| Compound | Symmetry | Functional | Result |
|---|---|---|---|
| Sr3MnGe2O9 | P-3m1 | DFT-r2SCAN | density 6.11 g/cm³; energy above competing phases 68 meV/atom; cohesive energy 5.29 eV/atom |
| La4Ir11 | P-3m1 | DFT-r2SCAN | density 15.79 g/cm³; energy above competing phases 76 meV/atom; cohesive energy 6.82 eV/atom; states at Fermi level 0.70 per eV per atom |
| Sc2Ti6N7 | P4332 | DFT-r2SCAN | density 4.96 g/cm³; energy above competing phases 19 meV/atom; cohesive energy 6.57 eV/atom; states at Fermi level 0.26 per eV per atom |
| LiBa7Ir8F48 | P1 | DFT-r2SCAN | density 6.21 g/cm³; energy above competing phases 11 meV/atom; cohesive energy 4.43 eV/atom; states at Fermi level 0.30 per eV per atom |